First-principles data

| Formula | Space group | Case | Theory | Remark | Substitution energy [eV] |
|---|---|---|---|---|---|
| rhombohedral Pb$_{2}$HfSnO$_{6}$ | #146 | aluminum dopant on a lead site (site 1 of 2), 1 in 6 | PET-OMat-S+D3(BJ) (machine-learned potential) | - | -1.3 |
| monoclinic Cu$_{2}$SnTe$_{3}$ | #8 | zinc dopant on a copper site, 1 in 10 | LDA | doubtful: it includes the strain energy of another functional's geometry | -0.2 |
| orthorhombic Sc$_{4}$Ga$_{3}$Si | #25 | germanium dopant on a silicon site, 1 in 4 | HSE06 | - | -0.1 |
| Cu3AsS4 | I-42m | Sn substituting for S, 1 in 16 | r2SCAN+D3(BJ)-ATM | doubtful: it includes the strain energy of another functional's geometry | 1.6 |